{"compound": "NiSi2", "space_group": "Fm-3m", "system": "Ag on Si's site", "method": "RPBE on r2SCAN geometries", "remark": "not checked against measurements", "solution energy of Ag relative to bulk Ag and bulk Si [eV]": 0.52}
{"compound": "HfO2", "space_group": "Pca21", "system": "Si on Hf's site next to a vacancy of O, charge 0, at a 3-fold site of O, C1 symmetry", "method": "HSE06 at r2SCAN's lattice", "interatomic distance d_Si–O from the defect Si, averaged over 2 adjacent O atoms [Å]": 1.751}
{"compound": "MgO", "system": "Mg-site Sb (Sb_{Mg}), charge -1, no free-carrier scattering, 1e20 defects/cm³", "method": "r2SCAN + T-matrix and Boltzmann transport", "remark": "this method missed its lab check on dopants that give free carriers; the defect's scattering is probably a little low; may not be converged in the phonon mesh", "phonon thermal conductivity kph at 300 K for a Casimir length of 20 nm [W/m-K]": 13.4, "phonon thermal conductivity kph at 300 K for a Casimir length of 100 nm [W/m-K]": 18.0, "phonon thermal conductivity kph at 300 K for a Casimir length of 1000 nm [W/m-K]": 20.9}
{"compound": "a single Co adatom on Si(100)-(2×1), with one H on each dimer atom", "method": "DFT-PBEsol", "remark": "the same calculation in r2SCAN+rVV10 missed its lab check on barriers; it lies within the top layers, so is no ordinary adatom; the saddle lies beneath the surface", "lowest hopping diffusion barrier [eV]": 1.246}
{"compound": "Pt", "space_group": "Fm-3m", "system": "interstitial P, most stable site, P next to 6 Pt", "method": "DFT-r2SCAN", "remark": "run without spin, though r2SCAN would give the crystal moments", "shortest P-Pt interatomic distance [Å]": 2.20, "distance between the P atom and the closest Pt site of the perfect lattice [Å]": 1.97}
{"compound": "surface step HCl_ads → Cl_ads + H_ads on CoSi2(111) (Si-terminated) with 5.4 N per nm² preadsorbed", "system": "1.12 nm² cell", "method": "harmonic transition-state theory on optB88-vdW//rev-vdW-DF2", "remark": "the same calculation in rev-vdW-DF2 missed its lab check on clean surfaces' barriers; the surface itself rearranges; counts from the reactant's rearranged layer; may include a further rebuilding of the surface; the layer is metastable", "log10 of the reactive sticking probability at 300 °C, assuming no blocking by the layer": -1.1}
{"compound": "α-Al2O3", "space_group": "R-3c", "system": "Mg on Al's site next to interstitial Cu, charge -1, spin 1/2, about C3 symmetry, nucleus: O with 4 Al at 1.85 to 1.98 Å, 3.39 Å from the atom with the most spin, mean of 3 alike", "method": "DFT-HSE06", "remark": "this charge is never the stable one", "¹⁷O isotropic hyperfine coupling constant [MHz]": -6.29, "anisotropic ¹⁷O hyperfine coupling constant b (A∥ = a + 2b) [MHz]": -0.46, "¹⁷O quadrupole coupling constant [MHz]": 2.61, "EFG asymmetry parameter η": 0.40, "∫(ρ↑ − ρ↓) dV over the atom's Voronoi cell [electrons]": 0.004, "net s-electron spin within the atom's projector augmented-wave sphere [electrons]": 0.001}
{"compound": "α-Bi2Te3", "system": "Te-site P (P_{Te}), on the 6c site with 3 Bi + 2 Te neighbours at a mean 3.36 Å, in the growth that favours it most, with chemical potentials relative to the elements of 0 eV for P and -0.45 eV for Te", "method": "r2SCAN+rVV10 with HSE06 band edges + a hydrogenic model with r2SCAN's band mass", "remark": "not converged with the cell's size; not checked against measurements", "formation energy at the VBM for charge state 0 [eV]": 1.10}